formula, symmetry, case, theory, remark, result
reaction Ru(dmbd)(CO)3* → Ru(CO)3* + dmbd* on Al-terminated RuAl(100) precovered with 1.9 CH3CH(CH2)CH3 per nm², -, "1.61 nm² cell, dmbd: 2,3-dimethylbutadiene", optB88-vdW//rev-vdW-DF2, the same calculation in rev-vdW-DF2 missed its lab check on clean surfaces' barriers; any barrier to entering the layer is left out; DFT didn't follow the whole path, saddle-point energy with respect to the gaseous reactant -1.33 eV
bare Pt(111), -, "C atom (bonded to H and 2 C, and to Pt of the surface; one of 5 alike) of intact adsorbed aniline, coverage 0.94 per nm²", PBEsol ΔSCF on r2SCAN+rVV10 geometries, "its lab check passed, but had no case like this", BE(C 1s) relative to the Fermi edge with single-line experimental calibration 284.54 eV
clean (1̄11) face of HfO₂ in the monoclinic phase, -, "Si atom (bonded to 3 H and Si) of intact adsorbed Si2H6, areal coverage of 0.76 per square nanometer", HSE06 ΔSCF on r2SCAN+rVV10 geometries, "its lab check passed, but had no case like this; at best metastable, as a reacted form is lower", "Si 2p3/2 BE (vs. E_vac of the adsorbate-free surface, one-point calibration to experiment) 104.93 eV"
low-density amorphous structure of InGaZnO₄ at 5.53 grams per cubic centimetre, -, "O atom (bonded to 2 Ga and 1 Zn; to 1 In, 2 Ga and 1 Zn without the defect; 1.48 Å from the defect) at an O vacancy (charge +2; the missing O was bonded to 1 In, 1 Ga and 2 Zn; nearest metals Zn at 1.5 Å, Ga at 2.3 Å, In at 2.4 Å, Ga at 3.2 Å and Zn at 3.3 Å)", LAK on r2SCAN geometries, such values missed their lab check; a learned potential made the glass, ¹⁷O quadrupole coupling C_Q (eQV_zz/h) 4.34 MHz
bare (101̄0) surface of wurtzite ZnO, -, "reaction SiH3(NiPr2) → SiH3* + NiPr2* (dissociative adsorption), 1.34 nm² supercell", HSE06-D3(BJ)//r2SCAN+rVV10, r2SCAN+rVV10 missed its lab check on barriers; a barrierless path may exist; a lower path may exist; other bonds change too; the path was followed in a higher electronic state, "reaction barrier starting from an intermediate, E_act 0.74 eV; relative energy of the transition state (zero = separated reactants) -0.77 eV; ΔE‡_rev (referenced to an intermediate) 0.60 eV; overall barrier height, largest energy difference between any state and a later, higher one 0.74 eV"
reactant complex of the gas-phase protolysis MoCp2Cl2 + CH3OH → Mo(CH3O)Cp2Cl + HCl, -, spin singlet, ωB97M-V//ωB97X-D3(BJ), not checked against measurements, "enthalpy minus the summed enthalpies of the isolated reactants, all at 298 K -41.4 kJ mol⁻¹"
hafnium orthosilicate (HfSiO₄), #141, "Ni_Hf, charge 0, spin 1, about C1 symmetry, nucleus: O with 1 Si at 1.62 Å, 1 Ni at 2.12 Å and 1 Hf at 2.17 Å, 2.12 Å from the atom with the most spin", DD-PBE0 on HSE06 geometries, -, ¹⁷O hyperfine coupling (A_xx + A_yy + A_zz)/3 -21.5 MHz; ¹⁷O dipolar hyperfine coupling T (A∥ = a_iso + 2T) -3.11 MHz; ¹⁷O C_Q 3.50 MHz; net unpaired spin inside the atomic Voronoi polyhedron 0.027 electrons
the reaction Al(CH3CH(CH2)CH3)Cl* → Al(CH3CH(CH2)CH3)* + Cl* on Al-terminated Ni2Al3(10-11), -, -, rev-vdW-DF2, this method puts whole depositions too far uphill, "reaction energy E_rxn, non-interacting separate adsorbates -0.47 eV"
clean Si(111)-(2×2) adatom reconstruction, -, "reaction Sb(CH3)3(g) → Sb(CH3)2* + CH3* (dissociative adsorption; Sb(CH3)2 goes to the Si rest atom and CH3 to the Si adatom) at an adatom and the nearest rest atom (bare Si and bare Si), 1.54 nm² supercell", HSE06-D3(BJ)//r2SCAN+rVV10, not checked against measurements, reaction energy relative to the separated reactants -2.96 eV
MoN, Pnma, "interstitial Cl, Cl takes a site of N and pushes that atom out, under 1 bar each of HCl and H2, if no compound forms", r2SCAN+rVV10 on rescaled r2SCAN geometries, "not checked against measurements; the defect's cell may have distorted, which slightly raises its energy; the small cell strains the interstitial, raising its energy", log₁₀ solubility of Cl (Cl/host atomic ratio) at 100 °C -95.6; log₁₀ solubility of Cl (Cl/host atomic ratio) at 400 °C -55.4; log₁₀ solubility of Cl (Cl/host atomic ratio) at 800 °C -36.6
polar Pca2₁ HfO₂ with cation-site fractions of 6.25% Ba and 12.5% Nb, -, "fully relaxed, single Hf₂₆Nb₄Ba₂O₆₄ SQS", HSE06 on r2SCAN+rVV10 geometries, not checked against measurements, calculated band gap (counting any defect levels) 3.80 eV
wurtzite-type GaN with calcium substituted on 4.17% and germanium on 4.17% of the cation sites, -, "fully relaxed, single Ga₄₄Ca₂Ge₂N₄₈ SQS", r2SCAN+rVV10, -, theoretical density 5.960 g/cm3; effective polar phonon frequency perpendicular to c 547 cm⁻¹; effective frequency of polar phonons polarised along c 524 cm⁻¹
ordered Mg₀.₂₅Zn₀.₇₅Se, #215, "C_Zn, ordered phase of the alloy", r²SCAN, -, "shortest C–Se separation, defect charge -3 1.89 Å; off-centre displacement of the C atom at charge -3 2.40 Å"
clean silver (111) surface, -, "ordered monolayer of the phosphonic acid C6H7O3P (R-PO(OH)2 → RPO3H* + ½ H2, R = phenyl)", BEEF-vdW on rev-vdW-DF2 geometries, "not checked against measurements; a small difference, which magnifies errors", differential reaction energy per molecule from 3.47 to 3.97 molecules/nm² (negative = favorable) -1.0 eV; differential reaction energy per molecule from 3.97 to 4.63 molecules/nm² (negative = favorable) -0.7 eV
polar orthorhombic (Pca21) HfO2 with Sc on 6.25% of the cation sites and compensating vacancies on 1.56% of the O sites, -, "(001) film at 0% biaxial strain, one quasi-random Hf30Sc2O63 cell, uniform polarization reversal with the polar and spacer layers swapping roles", r2SCAN+rVV10, -, cell volume per cation at the saddle point 33.13 Å3; calculated band gap (at the transition state) 4.48 eV
ScAl, #221, "yttrium diffusing by the vacancy mechanism, starting from Y_Al + V_Al, lowest-energy pair with Y moved to the Sc site", PBEsol on r2SCAN geometries, "not checked against measurements; the whole cell distorts, so it may depend on the cell's size; an upper bound; activation energies built on it missed their lab check", "migration barrier in all three dimensions 3.02 eV; peak energy of the highest impurity–vacancy exchange step, measured from the most strongly bound impurity–vacancy pair 1.76 eV"
"dissociation of adsorbed SiCl₄ into adsorbed SiCl₃ and adsorbed Cl on Ni-terminated δ-Ni₂Si(100), axes ordered b < a < c, at a PF₃ precoverage of 2.9 nm⁻²", -, supercell area of 1.05 nm², RPBE//rev-vdW-DF2, "the layer rearranges into a higher form than its reference, and a lower one may exist; the saddle is mainly another motion than the bond's breaking", E_TS − E(separately adsorbed products) 1.43 eV
a 4-atom Re cluster on Rh(111), -, lowest heaped or upright form, PBEsol, -, "smallest Re-Re separation within the cluster 2.40 Å; shortest adsorbate–Rh(surface) distance 2.44 Å; total Bader charge of the cluster 0.94 e; total Hirshfeld spin moment of the cluster 0.0 Bohr magnetons; adhesion energy of the cluster to the support, without cluster relaxation energy (positive = attractive) 14.10 eV"
ordered In₀.₂₅Al₀.₇₅As, #215, "Ni_Al, ordered phase of the alloy", DD-RSH-CAM, less sure for a partly filled d or f shell; this method missed its lab check, (0/−) CTL above the VBM 0.12 eV; (0/−) CTL below the CBM 2.14 eV
N_O with added H near the a-Al₂O₃/a-InGaZnO₄ interface, -, "depth in a-Al₂O₃ = 2.7 Å, relative to interface 1", HSE06, one site in one model; the passivant doesn't stay bonded at the defect; includes a wider rearrangement of the stack; an unsure charge correction; its depth differs with its charge; this method missed its lab check, Fermi level above the amorphous InGaZnO₄ VBM at which charge states +6 and +5 have equal formation energy 1.11 eV; Fermi level above the amorphous InGaZnO₄ VBM at which charge states +5 and 0 have equal formation energy 1.88 eV
"(111)-oriented CoSi₂ with a bare surface ending in the atomic planes Si, Co, Si", -, "I atom (bonded to Hf, and to Co and Si of the surface; one of 2 alike) of intact adsorbed HfI4, areal coverage of 0.91 per square nanometer", r2SCAN ΔSCF on r2SCAN+rVV10 geometries, "not checked against measurements; at best metastable, as a reacted form is lower", "I 3d5/2 binding energy shift relative to I bonded to Hf in gas-phase HfI₄ (work function of the adsorbate-free surface added) -1.23 eV; I 3d5/2 BE shift, initial-state part (adsorbate-free surface WF added, reference: I bonded to Hf in gas-phase HfI₄) 1.31 eV; I 3d5/2 BE shift due to final-state effects, referenced to I bound to Hf in HfI₄ vapor (WF of the adsorbate-free surface added to the BE) -2.54 eV"
GaN, P63mc, "interstitial O at the threading edge (a-type) dislocation, Burgers vector 1/3⟨11-20⟩, line along [0001], glide plane (1-100), core structure: 5/7 ring, one defect per 10.4 Å of line", r²SCAN, this method missed its lab check in Si, binding energy to the dislocation (positive = attractive) at a Fermi level 1.14 eV above the VBM 4.20 eV; binding energy to the dislocation (positive = attractive) at a Fermi level 1.99 eV above the VBM 4.24 eV
"In-Ga-Zn oxide (amorphous, 3:1:1 metal atomic ratio)", -, "H atom (of a hydroxyl; nearest O at 0.991 and 1.72 Å; its O has In at 2.10 Å (which has 6 O), In at 2.11 Å (5 O), In at 2.25 Å (6 O)) at interstitial H (charge +1; as a hydroxyl; nearest metals In at 2.3 Å, In at 2.6 Å, In at 2.7 Å, In at 2.9 Å and In at 3.3 Å)", HSE06 on r2SCAN geometries, "such values missed their lab check, which had only other elements; a learned potential made the glass; includes a lasting rearrangement of the glass", ²H NMR quadrupolar coupling parameter C_Q 0.218 MHz; asymmetry η_Q of the quadrupole coupling tensor 0.07
amorphous HfO2 between Ti3AlC(001) electrodes, -, Hf atom (bonded to 7 O at 2.02 to 2.55 Å and 1 Cl at 2.63 Å; bonded to the added Cl; 3.1 Å into the amorphous HfO2 from the electrode's outer plane) at Cl on O's site (1.9 Å into the amorphous HfO2 from the electrode's outer plane) in a stack, LAK ΔSCF on r2SCAN geometries, "atoms' shifts narrowly missed their lab check; one small model of the interface; the stack's own moments are left out; a final state screened by an electron from the metal, up to 1 eV under the poorly screened one; the oxide's binding energies are probably too high", "ΔE_B(Hf 4f) relative to HfF₄ vapor (solid referred to the Fermi level, vapor to the vacuum level) -7.80 eV"